CaCoMnGe2 in I-4m2, biaxially strained by +0.5% in the (001) plane; LDA; N(E) within ~0.2 eV of EF: 0.699 states/eV per atom; degree of spin polarisation around EF: -41.57 %; maximum local spin moment: 2.154 Bohr magnetons